First-principles data

transition-state theory on RPBE with r²SCAN+rVV10's prefactor predicts that an isolated B adatom on W(100) (remark: the same calculation in r2SCAN+rVV10 missed its lab check on barriers; the prefactor is assumed, and may be tenfold off) has a hopping rate per path in the second easiest direction at 25 °C of 5.1e-22 s⁻¹, a hopping rate per path in the second easiest direction at 100 °C of 4.3e-15 s⁻¹, a hopping rate per path in the second easiest direction at 250 °C of 3.5e-07 s⁻¹ and a hopping rate per path in the second easiest direction at 400 °C of 0.0084 s⁻¹.

PBEsol on r²SCAN geometries predicts that Ga replacing C in TaC in Fm-3m, cubic (remark: not checked against measurements) has a Ga impurity formation energy, referenced to bulk Ga and diamond of 4.34 eV.

DFT-r2SCAN gives a free-standing 0.57 nm diameter [110] nanowire of OsAl in Pm-3m (8 atoms per repeat, as Al4Os4) (remark: partly reconstructed from the ideal cut) a broadened density of states at the Fermi level (E_F in the band gap) of 0.146 states/(eV atom).

r²SCAN molecular dynamics gives one impact of a neutral 5 eV F atom on free-standing SLG (incident along the normal, aimed at a point 0.1 Å from the highest C atom, on a line that passes 0.10 Å from C at the top and 1.36 Å from C at the top, slab at 0 K, depths below the host's highest atom, negative above it) (remark: one trajectory, not a mean) a distance from the projectile to the nearest atom at 1.1 fs of 2.96 angstrom, a distance from the projectile to the nearest atom at 8.9 fs of 2.32 angstrom, a distance from the projectile to the nearest atom at 16.7 fs of 1.65 angstrom, a distance from the projectile to the nearest atom at 24.7 fs of 1.10 angstrom, a distance from the projectile to the nearest atom at 32.6 fs of 1.68 angstrom and a distance from the projectile to the nearest atom at 53 fs of 2.94 angstrom.

PBEsol on rescaled r²SCAN geometries predicts that a Cl interstitial defect in TiAlN2 in I4_1/amd, tetragonal (Cl on the N site with the host atom pushed off it, p(HCl) = p(H2) = 1 bar, assuming no compound formation) (remark: not checked against measurements; the small cell strains the interstitial, raising its energy) has a common logarithm of the equilibrium Cl-to-host atom ratio in solid solution at 100 °C of -113.1, a common logarithm of the equilibrium Cl-to-host atom ratio in solid solution at 400 °C of -64.9 and a common logarithm of the equilibrium Cl-to-host atom ratio in solid solution at 800 °C of -42.5.

DFT-r2SCAN gives Zr at the (11-21)[1-100] symmetric tilt grain boundary in hcp Ru (substituting on the most compressed Ru site, one solute atom per 0.84 nm²) (remark: this method missed its lab check) a segregation energy relative to a substitutional site in bulk Ru (negative = favorable segregation) of -0.15 eV.

ωB97M-V/SMD//B3LYP-D4 gives Si-O scission of Si(C6H5)(OH)2-OSiH3 by H2O in pure water, modelling a low-k film or a silane-derived monolayer (extra explicit H2O: 3, medium: pure water, mechanism: associative) (remark: this method missed its lab check) a reactant-complex free energy at 25 °C, referenced to the free reactants of 5.7 kJ mol⁻¹, a G(TS1) − G(separated reactants) for Si–O formation at 25 °C of 48.7 kJ mol⁻¹, a ΔG of the first intermediate (adduct) vs. separated reactants at 25 °C of 48.1 kJ mol⁻¹, a Gibbs free energy of the second transition state (H transfer) relative to the separated reactants at 25 °C of 87.4 kJ mol⁻¹, a free energy of intermediate 2 (an adduct) with respect to the isolated reactants at 25 °C of 86.2 kJ mol⁻¹ and a Gibbs free energy change from the separated reactants to the product complex at 25 °C of 23.6 kJ mol⁻¹.

HSE06 on r²SCAN geometries gives an O atom (bonded to 1 In, 2 Ga and 1 Zn; 3.45 Å from the defect) at interstitial H (charge +1; as a hydroxyl; nearest metals Ga at 2.4 Å, In at 2.7 Å, Ga at 3.0 Å, Zn at 3.1 Å and Ga at 3.4 Å) in a-In–Ga–Zn–O with cation ratio In:Ga:Zn = 1:4:1 (remark: such values missed their lab check; a learned potential made the glass; the sign means little, as η is near 1) a ¹⁷O NMR quadrupolar coupling parameter C_Q of -2.05 MHz.

HISS + transition-state theory with a kT/h prefactor predicts that a regular O atom near the interface of amorphous SiO2 on rutile SnO2(101) (3.7 Å into the amorphous SiO2 from interface 1, total charge +1, reaction: O-H → H on another O, sought towards the channel's middle) (remark: one path at one site in one model; a higher saddle may be missing; the reactants have a lower arrangement; not checked against measurements) has a log₁₀ of the forward reaction rate (s⁻¹) including zero-point energy at 125 °C of 5.8 and a log₁₀ of the forward reaction rate (s⁻¹) including zero-point energy at 400 °C of 9.0.

r²SCAN on HSE06 geometries gives In on Si's site next to Pt on Si's site in diamond cubic Si in Fd-3m (charge 0, spin 1/2, about Cs symmetry, nucleus: In with 3 Si at 2.54 to 2.55 Å and 1 Pt at 2.63 Å, part of the defect, 3.95 Å from the atom with the most spin) an integrated spin magnetization in the atom's Voronoi volume of 0.011 electrons.

r²SCAN on r²SCAN+rVV10 geometries predicts that a surface Si atom (bonded to 2 Si and 4 Ti, and to C of the adsorbate; 0.1 Å above the adsorbate-free surface's top heavy atom; one of 2 alike) beside intact adsorbed C2H2 on bare TiSi2 (001) substrate (C54 phase) (surface coverage 0.64 nm⁻²) (remark: the thin slab distorts; the surface is metastable, as it has a lower form) has a ground-state partial charge on Si from Bader analysis of 0.25 e and a Q_Bader of Si (final state, incl. core-hole charge) of -0.37 e.

PBEsol ΔSCF on r²SCAN+rVV10 geometries predicts that a C atom (in a molecule with no bond to the surface; bonded to 3 H and C; one of 3 alike) of intact adsorbed dicobalt hexacarbonyl tert-butylacetylene on α-cristobalite SiO2(101) slab with single (Q3) silanols at a coverage of 4.9 nm⁻² (surface coverage 0.61 nm⁻²) (remark: not checked against measurements) has a core-level C 1s binding-energy shift (relative to C bonded to 3 H and C in gaseous CCTBA) of -0.67 eV.

DFT-HSE06 predicts that an O vacancy with added 2 F near the interface of amorphous HfO2 on amorphous InGa3Zn2O8 (1.4 Å into the amorphous InGa3Zn2O8 from interface 1) (remark: one site in one model; includes a wider rearrangement of the stack; a lower state of another sort isn't counted; a lower structure may be missing; not checked against measurements) has an E_B (bound if positive) relative to 2 separate interstitial F atoms at 5.4 Å in a-InGa3Zn2O8, for E_F = E_VBM(a-InGa3Zn2O8) of 1.25 eV and an energy gained by binding 2 separate interstitial F atoms from 5.4 Å into a-InGa3Zn2O8 (positive if bound), E_F at the middle of the a-InGa3Zn2O8 band gap of 1.25 eV.

DD-RSH-CAM gives Pd on Hf's site in HfZrO4 in P21 (an ordered alloy) a closest palladium–oxygen distance, charge state +2 of 1.90 angstrom, a magnitude of the Pd displacement from its lattice site for defect charge +2 of 0.52 angstrom, a closest palladium–oxygen distance, charge state +1 of 1.92 angstrom, a magnitude of the Pd displacement from its lattice site for defect charge +1 of 0.40 angstrom, a closest palladium–oxygen distance, charge state 0 of 1.95 angstrom and a magnitude of the Pd displacement from its lattice site for defect charge 0 of 0.34 angstrom.

DFT-HSE06 predicts that Ga replacing Ti paired with a vacancy on the O sublattice in rutile (TiO2) (charge +2, spin 1/2, about C1 symmetry, nucleus: Ti with 6 O at 1.80 to 2.18 Å, 2.18 Å from the atom with the most spin) has a smallest-magnitude principal value of the ⁴⁷Ti hyperfine tensor of 2.39 MHz, an intermediate-magnitude principal value of the ⁴⁷Ti hyperfine tensor of 2.70 MHz, a ⁴⁷Ti principal hyperfine coupling constant (largest in magnitude) of 3.05 MHz and an a_iso^core(⁴⁷Ti) of -0.63 MHz.

DFT-PBEsol predicts that a 3-atom Co cluster on bare monoclinic WO3(001) (lowest form found, unreacted with the surface) (remark: the same calculation in r2SCAN+rVV10 missed its lab check; may include a change of the surface itself) has a formation energy per atom with respect to bulk metal of 1.66 eV and a cohesive energy per atom of the adsorbed cluster, including its bonding to the surface, vs. free atoms (positive = bound) of 4.17 eV.